Calculated properties

r2SCAN+U predicts that YPuO4 (P4/mmm) has a ΔH_f of -3.5 eV atom⁻¹.

r2SCAN+rVV10 gives KTl2InBr4 (P2/m) a ΔH_f of -1.1 eV atom⁻¹.

r2SCAN+rVV10 predicts that monoclinic Ba₂SrSnSe₄ (P2/m) has a ΔH_f of -1.9 eV atom⁻¹.

r2SCAN predicts that tetragonal CaNiAsN (P4/nmm) has a ΔH_f of -0.8 eV atom⁻¹.